## rhombohedral Ti2AuC in R-3m
SOGGA results
density of states within about 0.2 eV of the Fermi level: 0.816 states/eV per atom
mean Fermi velocity: 2.556 10⁵ m/s

## tetragonal Mg2Pd3Zn in P4/mmm
HSE12 results
density of states within about 0.2 eV of the Fermi level: 0.225 states/eV per atom